Simulation summary

With r2SCAN, we obtain for EuMg2Au4 (space group I4/mmm) a net magnetization of 1.0 Bohr magnetons per atom.
Calculations on Nb3Ge (space group P4/mmm) with r2SCAN yield a net magnetization of 0.0 Bohr magnetons per atom.